First-principles data

Zn2Cd2Te3Se in C2 was studied in HSE06+D3, where its formation energy equals -0.56 eV per atom.
Within G0W0 with spin-orbit coupling, GaInZn2As2Te2 in Pm is found to have a theoretical band gap of 1.24 eV.
Within r2SCAN meta-GGA, HgAuRe2Ti3 in I4mm is found to have a shear modulus of 76 GPa and a Young's modulus of 201 GPa.
The (130) surface of BiMg6RhSn10O30 in Cm was studied in r2SCAN meta-GGA, where its surface energy equals 0.89 J/m².
PdPS in Pbcn was studied in r2SCAN+rVV10, where its bulk modulus equals 71 GPa.
Within r2SCAN meta-GGA, a (0001)-oriented AuPtTi2BN surface in P-3m1 is found to have a surface energy of 0.86 J/m².
The (001) surface of CsZr14S12 in Cmmm was studied in r2SCAN meta-GGA, where its work function equals 1.21 eV.
Within r2SCAN+U, a (10-14)-oriented calcite-type FeBO3 surface (on: cation) is found to have an adsorption energy of H2O on a metal or metalloid ion of -1.20 eV, an adsorption energy of NH3 on a metal or metalloid ion of -1.38 eV and an adsorption energy of H2O on a metal or metalloid ion less that of NH3 of 0.18 eV.
Within r2SCAN+rVV10, the (102) surface of ZnIn2SiP4 in I-42m is found to have a surface energy of 0.94 J/m².
A15 Ta3Ge was studied in DFT (PBEsol), where its net magnetic moment equals 0.00 μB per atom.
Within G0W0 with spin-orbit coupling, Cd2HgSe2S in Cmc21 is found to have a theoretical band gap of 1.21 eV.
Within HSE06 hybrid DFT, RbCu9HgMnSb4S13 in C2 (remark: the magnetic order is undecided) is found to have a largest atomic moment of 4.26 μB and a magnetisation of 0.09 T.